Calculated properties

Mg2CdO3 [P-3m1, no. 164], holes
functional: r2SCAN with spin–orbit coupling
thermoelectric power (TEP) at 300 K with doping of 1e+18 per cubic centimetre: 792 μV K⁻¹
thermoelectric power (TEP) at 300 K with doping of 1e+19 per cubic centimetre: 594 μV K⁻¹
thermoelectric power (TEP) at 300 K with doping of 1e+20 per cubic centimetre: 396 μV K⁻¹
thermoelectric power (TEP) at 300 K with doping of 1e+21 per cubic centimetre: 204 μV K⁻¹